DFT results

Within HSE06, F6ReSr (110) [Fm-3m, no. 225] (9.2-Å-thick slab) is found to have a magnetic moment of 0.38 μB/atom.

CrHf2N3 (010) [Immm, no. 71] (8.9-Å-thick slab) was studied in WC, where its magnetic moment equals 0.39 μB/atom.

Within LDA, Fe2GaMn (010) [Immm, no. 71] (8.0-Å-thick slab) is found to have a magnetic moment of 1.50 μB/atom.

Co4Ge6Mn (001) [I-42m, no. 121] (12.8-Å-thick slab) was studied in r2SCAN, where its magnetic moment equals 0.47 μB/atom.

CuLi4Ni7 [Pm, no. 6] was studied in HSE06, where its magnetic moment equals 0.45 μB/atom.

Within r2SCAN, CuNi3 (010) [C2/m, no. 12] (7.4-Å-thick slab) is found to have a magnetic moment of 0.49 μB/atom.

Within PBEsol, the (100) surface of Ni3Cu4 [C2/m] (16.1 Å film) is found to have a magnetic moment of 0.10 μB/atom.

Within r2SCAN, MoO6V2 (100) [P42/mnm, no. 136] (9.3-Å-thick slab) is found to have a magnetic moment of 0.33 μB/atom.